Simulation summary

Formula; Symmetry; Method; Result
InGaPSb; Pm; DFT-PBEsol; "density 5.215 g/cm³; mean distance to the nearest neighbour 2.488 Å; lattice constant a 7.342 Å; lattice constant b 4.234 Å; lattice constant c 10.36 Å; β of the conventional cell 90.05 °"
rhombohedral KNa4CuSb2; R-3m; SevenNet-0 (machine-learned potential); volume 28.9 Å³ per atom